Calculated properties

Q: What does DFT-r2SCAN give for hexagonal Ca5MgPb3 (space group #193)?
A: The magnetic moment is 0.00 μB/atom.

Task: estimate the DFT-r2SCAN result for tetragonal TiAl2Si (space group #119).
Answer: magnetic moment 0.00 μB/atom

Q: What does DFT-r2SCAN give for tetragonal Mn2GeSe4 (space group #111)?
A: The magnetic moment is 0.00 μB/atom.

Task: estimate the DFT-r2SCAN result for Mg3InGaO6 (space group R3m).
Answer: magnetic moment 0.00 μB/atom

Q: What does DFT-r2SCAN give for CdAlGeN3 (space group Cc)?
A: The magnetic moment is 0.00 μB/atom.

Q: What does DFT-r2SCAN give for cubic NbRu2Be (space group #225)?
A: The magnetic moment is 0.00 μB/atom.

Q: What does DFT-r2SCAN give for orthorhombic Sr2Fe3O6I (space group #42)?
A: The magnetic moment is 0.00 μB/atom.

Q: What does DFT-r2SCAN give for orthorhombic sodium hyperoxide (NaO2) (space group #58)?
A: The magnetic moment is 0.00 μB/atom.

Q: What does r2SCAN+U give for triclinic Cs4NiO5 (space group #2) (remark: the magnetic order is undecided)?
A: The magnetic moment is 0.00 μB/atom.

Task: estimate the r2SCAN+U+rVV10 result for tetragonal Tl3CoCl5 (space group #140).
Answer: magnetic moment 0.00 μB/atom

Q: What does DFT-r2SCAN give for tetragonal BaMgMn4As4 (space group #119)?
A: The magnetic moment is 0.00 μB/atom.

Task: estimate the DFT-PBE result for monoclinic iron monogermanide.
Answer: magnetic moment 0.46 μB/atom
Experimentally, FeGe (B20, P213) has a saturation moment per atom of 0.5 μB (bulk, field-saturated helimagnet).

Task: estimate the r2SCAN+U+rVV10 result for tetragonal Cs2PbCrCl6 (space group #128).
Answer: magnetic moment 0.00 μB/atom

Q: What does DFT-r2SCAN give for triclinic Zn7In11Ge7P25 (space group #1)?
A: The magnetic moment is 0.00 μB/atom.

Task: estimate the DFT-r2SCAN result for orthorhombic Li4La3Ge4 (space group #71).
Answer: magnetic moment 0.00 μB/atom

Task: estimate the DFT-r2SCAN result for hexagonal Pa2NiSbP (space group #194).
Answer: magnetic moment 0.00 μB/atom

Task: estimate the r2SCANh result for tetragonal CuGa2PN4 (space group #82).
Answer: magnetic moment 0.00 μB/atom

Q: What does r2SCAN+rVV10 give for tetragonal CsZn2Sb2 (space group #139)?
A: The magnetic moment is 0.00 μB/atom.

Task: estimate the DFT-r2SCAN result for orthorhombic TiMoAs2 (space group #26).
Answer: magnetic moment 0.00 μB/atom

Q: What does DFT-PBE give for orthorhombic LiGaF4 (space group #20)?
A: The magnetic moment is 0.00 μB/atom.

Q: What does DFT-HSE06 give for α-BaZr(PO4)2?
A: The magnetic moment is 0.00 μB/atom.

Task: estimate the r2SCAN+rVV10 result for hexagonal zinc telluride (ZnTe) (space group #181).
Answer: magnetic moment 0.00 μB/atom

Q: What does r2SCAN+rVV10 give for rhombohedral BePtTe3 (space group #148)?
A: The magnetic moment is 0.00 μB/atom.

Task: estimate the DFT-r2SCAN result for monoclinic Na2CoGeO4 (space group #7) (remark: the magnetic order is undecided).
Answer: magnetic moment 0.38 μB/atom